DFT results

## orthorhombic Ga4N2PAs (Pmm2, #25)
rev-vdW-DF2 results
heat of formation: 0.15 eV per atom

## trigonal ordered SnS1.5Te0.5 (P3m1, #156)
DFT-LDA results
heat of formation: -0.37 eV per atom

## hexagonal Ni3Co3Mo2 (P-6m2, #187)
r2SCAN-L results
remark: doubtful: it includes the strain energy of another functional's geometry
heat of formation: 0.00 eV per atom

## hexagonal Ag2Ba (P6/mmm, #191)
HSE06 hybrid DFT results
heat of formation: -0.28 eV per atom